Calculated properties

hybrid DFT (HSE06) gives magnesium tantalum nitride (Mg2TaN3) [C2/c] (uniaxial [010] strain of -1.5%) a cell parameter a of 9.477 Å, a lattice parameter b of 6.060 Å, a c-axis lattice parameter of 5.696 Å, a density ρ of 6.189 g/cc, an average nearest-neighbor distance of 2.001 Å and a min. N–1NN distance of 1.908 Å.